Formula & Space group & Functional & Maximum on-site magnetic moment [μB] & μ_0M_s [T] & Absolute value of the spin polarization at E$_{F}$ [%] & Energetic preference for ferromagnetism over the lowest-lying alternative ordering [meV per magnetic atom] \\
\hline
Fe3Ni8 & P4/mmm & DFT-r2SCAN & 3.19 & 1.46 & 61 & 22 \\